Formula	System	Method	Remark	C_Q(²H) [MHz]	η (EFG)
a-InGaO (In:Ga = 2:1)	H atom (of a hydroxyl; nearest O at 1.006 and 1.57 Å; its O has In at 2.09 Å (which has 7 O), In at 2.19 Å (6 O), In at 2.36 Å (6 O)) at interstitial H (charge +1; as a hydroxyl; nearest metals In at 2.3 Å, In at 2.5 Å, In at 2.8 Å, In at 2.8 Å and In at 2.8 Å)	r²SCAN	such values missed their lab check, which had only other elements; a learned potential made the glass	0.174	0.06
a-GaZnO (Ga:Zn = 5:1)	H atom (of a hydroxyl; nearest O at 0.970 and 2.35 Å; its O has Ga at 2.01 Å (which has 4 O), Ga at 2.01 Å (3 O)) at interstitial H (charge -1; as a hydroxyl; nearest metals Ga at 2.4 Å, Ga at 2.5 Å, Ga at 2.6 Å, Ga at 3.1 Å and Ga at 3.2 Å)	r²SCAN	such values missed their lab check, which had only other elements; a learned potential made the glass; metals trap two of the electrons; includes a lasting rearrangement of the glass	0.289	0.04
non-crystalline In–Ga–Zn oxide with [In]:[Ga]:[Zn] = 3:2:1	H atom (neighbours Ga at 1.62 Å (which has 4 O), In at 2.40 Å (5 O); nearest O at 2.51 and 2.51 Å) at an O vacancy holding one H (charge +1; as H on metal; the missing O was bonded to 2 In, 1 Ga and 1 Zn; nearest metals Ga at 1.8 Å, Zn at 2.1 Å, In at 2.2 Å, In at 2.5 Å and In at 3.4 Å)	HSE06 on r2SCAN geometries	such values missed their lab check, which had only other elements; a learned potential made the glass	0.067	0.09
a-GaZnO (Ga:Zn = 1:1)	H atom (neighbours Ga at 1.54 Å (which has 3 O); nearest O at 2.24 and 2.56 Å) at interstitial H (charge -1; as H on metal; nearest metals Ga at 1.5 Å, Zn at 2.8 Å, Zn at 2.9 Å, Ga at 3.1 Å and Ga at 3.2 Å)	r²SCAN	such values missed their lab check, which had only other elements; a learned potential made the glass; usually not the lowest form at this charge	0.073	0.05